Relaxed structures from a DFT study of a free-standing (010) film of 7 cation layers cut from polar orthorhombic (Pca21) Hf0.5Zr0.5O2; polar axis c, Hf and Zr in alternate planes, bare

They can include metastable forms, forms that only their symmetry keeps from distorting, and reference structures, such as a clean host or a free molecule. Many lattices were held, and may come from another functional. Learned potentials proposed many of the starting structures, and made any amorphous part.

A film (7 Hf, 28 O and 7 Zr atoms), relaxed in r2SCAN+rVV10:
42
Lattice="5.0614 0 0 -0.0189 5.2481 0 0 0 31.2" pbc="T T F"
O 4.665 0.818 7.023
O 2.124 1.826 7.01
Zr 3.789 2.311 7.956
Hf 1.256 0.372 8.054
O 0.034 3.878 8.833
O 2.545 4.096 8.835
O 0.1 1.377 9.433
O 2.618 1.355 9.434
Hf 1.331 2.901 10.264
Zr 3.846 5.072 10.278
O 3.199 3.331 11.228
O 0.68 4.608 11.244
O 3.248 0.696 12.028
O 0.721 2.001 12.008
Hf 1.373 0.241 12.973
Zr 3.902 2.5 12.972
O 0.105 3.922 13.949
O 2.607 4.069 13.924
O 2.62 1.443 14.333
O 0.117 1.284 14.36
Hf 1.367 2.836 15.317
Zr 3.869 5.117 15.304
O 3.204 3.353 16.249
O 0.594 4.551 16.375
O 3.155 0.811 16.982
O 0.699 2.008 17.033
Hf 1.45 0.18 17.965
Zr 3.902 2.483 18.027
O 2.708 4.052 18.764
O 0.019 0.98 19.18
O 2.552 1.365 19.535
O 0.038 3.631 19.476
Zr 3.777 4.961 20.424
Hf 1.088 2.313 20.641
O 2.396 3.731 21.325
O 4.675 1.252 21.613
O 4.785 3.978 22.226
O 2.038 1.385 22.372
Zr 3.317 2.801 23.136
Hf 0.683 0.224 23.256
O 2.082 4.124 23.987
O 4.542 1.491 24.19

A film (7 Hf, 28 O and 7 Zr atoms), relaxed in r2SCAN+rVV10:
42
Lattice="5.0614 0 0 -0.0189 5.2481 0 0 0 31" pbc="T T F"
O 4.648 0.917 7.014
O 2.109 1.928 7
Zr 3.773 2.412 7.948
Hf 1.242 0.473 8.041
O 0.018 3.979 8.823
O 2.53 4.196 8.821
O 0.086 1.478 9.423
O 2.603 1.454 9.423
Hf 1.317 3.001 10.253
Zr 3.832 5.171 10.265
O 3.189 3.428 11.21
O 0.671 4.711 11.231
O 3.233 0.793 12.021
O 0.712 2.101 11.998
Hf 1.359 0.342 12.965
Zr 3.881 2.597 12.958
O 0.084 4.028 13.914
O 2.596 4.159 13.909
O 0.095 1.403 14.342
O 2.606 1.533 14.342
Hf 1.348 2.962 15.286
Zr 3.871 5.227 15.296
O 3.224 3.416 16.222
O 0.7 4.712 16.27
O 3.216 0.79 17.047
O 0.705 2.082 17.021
Hf 1.341 0.341 18.01
Zr 3.864 2.586 17.969
O 2.578 4.041 18.88
O 0.048 4.123 18.889
O 0.053 1.393 19.393
O 2.589 1.565 19.388
Hf 1.27 2.987 20.241
Zr 3.789 5.163 20.319
O 1.844 4.872 21.107
O 4.552 3.486 21.272
O 4.471 0.66 22.21
O 1.82 2.696 22.259
Hf 0.746 4.46 22.908
Zr 3.311 1.887 23.259
O 2.043 0.391 23.897
O 4.562 3.254 24

A film (7 Hf, 28 O and 7 Zr atoms), relaxed in r2SCAN+rVV10:
42
Lattice="5.0614 0 0 -0.0189 5.2481 0 0 0 31.2" pbc="T T F"
O 4.676 0.747 7.032
O 2.135 1.756 7.02
Zr 3.8 2.24 7.967
Hf 1.267 0.301 8.062
O 0.045 3.808 8.844
O 2.558 4.026 8.842
O 0.112 1.305 9.442
O 2.63 1.283 9.444
Hf 1.342 2.829 10.274
Zr 3.858 5.001 10.288
O 3.21 3.26 11.233
O 0.692 4.537 11.257
O 3.254 0.621 12.042
O 0.739 1.925 12.014
Hf 1.39 0.166 12.988
Zr 3.908 2.427 12.976
O 0.107 3.846 13.937
O 2.627 3.994 13.959
O 0.119 1.222 14.343
O 2.639 1.379 14.37
Hf 1.359 2.795 15.301
Zr 3.903 5.083 15.344
O 3.144 3.283 16.337
O 0.696 4.515 16.296
O 0.639 1.821 16.977
O 3.229 0.581 17.079
Hf 1.388 0.195 18.048
Zr 3.996 2.517 17.971
O 0.213 3.863 18.806
O 2.567 1.678 19.181
O 2.589 4.257 19.45
O 0.073 1.301 19.555
Hf 1.306 2.929 20.416
Zr 3.66 0.308 20.657
O 5 4.157 21.342
O 2.164 1.392 21.611
O 2.332 3.937 22.188
O 4.619 1.252 22.403
Hf 0.868 5.121 23.085
Zr 3.293 2.456 23.287
O 4.73 3.809 23.995
O 2.087 1.147 24.18
